Computed values

When the point defect Zn$_{\mathrm{Nb}}$ (5-fold site) in tetragonal Nb$_{4}$N$_{3}$ (1 of 20 replaced) is calculated with r²SCAN+SOC, the density of states within about 0.4 eV of the Fermi energy is 0.380 states/eV per atom.

When Hf$_{5}$Se$_{4}$ in I4/m is calculated with DFT-r2SCAN, the density of states within about 0.4 eV of the Fermi energy is 0.485 states/eV per atom.

We ran optB86b-vdW on GaCu$_{2}$CaGe in Imm2 and found that its density of states within about 0.4 eV of the Fermi energy is 0.375 states/eV per atom.

We ran DFT-PBEsol on Y$_{4}$AsTe$_{3}$ in Cmmm and found that its density of states within about 0.4 eV of the Fermi energy is 0.441 states/eV per atom.

We ran HSE03 on the neutral point defect Nb$_{\mathrm{i}}$ in IrWNbO$_{9}$ in P3 (36-atom host supercell) and found that its density of states within about 0.4 eV of the Fermi energy is 0.236 states/eV per atom.

When the point defect Al$_{\mathrm{Ga}}$ in GaCdNi$_{4}$Ti$_{2}$ in P4/mmm (1 of 4 replaced) is calculated with SG4, the density of states within about 0.4 eV of the Fermi energy is 0.960 states/eV per atom.

We ran SCAN on Cr$_{3}$Si in Pm$\bar{3}$n and found that its density of states within about 0.4 eV of the Fermi energy is 0.651 states/eV per atom.

When the neutral point defect P$_{\mathrm{Sb}}$ in In$_{3}$PSb$_{2}$ in P$\bar{3}$m1 (24-atom host supercell) is calculated with MS-PBEl, the density of states within about 0.4 eV of the Fermi energy is 0.450 states/eV per atom.